InGa$_{2}$N$_{3}$ [P$\bar{3}$m1, trigonal] | GGA-PBE (remark: doubtful: the gap is so narrow that the bands may be inverted) | CBM effective mass: 0.21 m_e